Calculated properties

Within hybrid DFT (HSE06), the complex formed by a fluorine-for-oxygen substitution and a niobium-for-hafnium substitution in m-hafnium oxide (charge +1, spin 1/2, on the O site with 3 Hf at a mean 2.08 Å, about C1 symmetry, nucleus: Hf with 7 O at 2.04 to 2.25 Å, 3.56 Å from the atom with the most spin) (remark: hardly checked against measurements for such a metal; the isotropic part lacks core polarization) is found to have a ¹⁷⁷Hf Fermi contact hyperfine interaction of 8.35 MHz and an axial part (A∥ − A_iso)/2 of the ¹⁷⁷Hf hyperfine tensor of 0.44 MHz.